InGaZnO4 (amorphous, quench rate = 3 K/ps), Zn atom (bonded to 4 O; to 5 O without the defect; 3.45 Å from the defect) at an O vacancy (charge +2; the missing O was bonded to 1 In, 1 Ga and 1 Zn; nearest metals Zn at 2.3 Å, Zn at 2.8 Å, Ga at 3.0 Å, Ga at 3.0 Å and In at 3.2 Å) | HSE06 on r2SCAN geometries (remark: such values missed their lab check; a learned potential made the glass) | nuclear quadrupole coupling constant C_Q of ⁶⁷Zn: 18.5 MHz
amorphous indium zinc oxide with an atomic In:Zn ratio of 1:5, Zn atom (bonded to 4 O; 3.83 Å from the defect) at an O vacancy (charge 0; the missing O was bonded to 4 Zn; nearest metals Zn at 1.4 Å, Zn at 1.7 Å, Zn at 2.1 Å, Zn at 2.5 Å and Zn at 3.6 Å) | r2SCAN (remark: such values missed their lab check; a learned potential made the glass; the sign means little, as η is near 1) | nuclear quadrupole coupling constant C_Q of ⁶⁷Zn: 20.3 MHz | asymmetry ηQ of the quadrupole coupling tensor: 0.90